DFT results

Crystal  Space group  Case  Functional  Surface energy σ [J m-2]
Ga3N2P (1 0 0) surface  Imm2  6.8 Å thick film  HSE06 hybrid DFT  1.01